First-principles data

Fe5Co4Ge (space group C2/m, monoclinic) (ion: Fe, by: vacancy, directions: 1) was studied in a learned potential (on structures that it relaxed and DFT didn't), where its Em(V_Fe) along the lowest-barrier path (MLIP) equals 1.23 eV.